Simulation summary

Crystal & Space group & Theory & Distance to the next valence band [eV] \\
\hline
rhombohedral TbZnPO & R$\bar{3}$m & r2SCAN meta-GGA & 0.00 \\
orthorhombic CaAg$_{2}$SnS$_{4}$ & I222 & r2SCAN meta-GGA & 1.76 \\
monoclinic CaSnGe$_{2}$O$_{6}$ & C2/c & r2SCAN meta-GGA & 1.09 \\
monoclinic YZnB$_{5}$O$_{10}$ & P2$_{1}$/c & r2SCAN meta-GGA & 0.00 \\